Crystal	Case	Theory	Remark	Onset of the O K-edge absorption (where the cross-section reaches 0.25 Mb) [eV]	Centroid of the O K-edge absorption (over 528 to 548 eV) [eV]	Peak energy of the O K-edge absorption (1st of 2 peaks) [eV]	Peak energy of the O K-edge absorption (2nd of 2 peaks) [eV]
amorphous In-Ga-Zn oxide (In:Ga:Zn = 3:1:1)	O atom (neighbours Ga at 1.84 Å (which has 4 O), In at 2.17 Å (6 O), In at 2.19 Å (6 O)), defect-free, quenched sample 8, 1 eV broadening, energy scale calibrated to ZnO's measured peak	r2SCAN with a full core hole	such values missed their lab check; a learned potential made the glass	532.17	537.98	534.1	536.8